Crystal; Symmetry; Theory; Calculated bandgap [eV]
SrZn2Cl2F4; Cm; hybrid DFT (HSE06); 6.30
Ag2InZn; I-4m2, no. 119; HSE03; 0.00